r2SCAN meta-GGA run on YTlB2O6 (R-3) finished: calculated VBM–CBM gap = 2.8 eV